Simulation summary

In the lab, Zr6Ni16Ge7 (Fm-3m) shows a = 11.689 Å (Mg6Cu16Si7 type). With GGA-PBE, we obtain for Zr6Ni16Ge7 (#225) a cell length a of 11.65 Å.

Calculations on FePt2Ni5 (P4/mmm) (+1.5% biaxial strain in the (001) plane) with GGA-PBEsol yield a strain perpendicular to the (001) plane of -1.824 %.